With r²SCAN, we obtain for monoclinic La$_{2}$MgGe$_{6}$ [C2/m] a resistivity times mean free path along worst axis of 80.4 ×10⁻¹⁶ Ω m².

Calculations on Ba2SrNb5O15 [P4/mbm] with r²SCAN yield a nearest neighbours (Nb–O) of 1.96 Å, a nearest neighbours (Sr–O) of 2.75 Å and a nearest neighbours (Ba–O) of 2.79 Å.

With HSE, we obtain for monoclinic C$_{10}$H$_{5}$F$_{5}$Fe [P2$_{1}$/m] a computed least direct gap of 4.93 eV and a computed band gap with spin-orbit coupling of 4.86 eV.

With r²SCAN, we obtain for tetragonal MgVNi$_{14}$ [P4/mmm] a resistivity times mean free path along worst axis of 15.9 ×10⁻¹⁶ Ω m² and a spin polarisation of current of 36 %.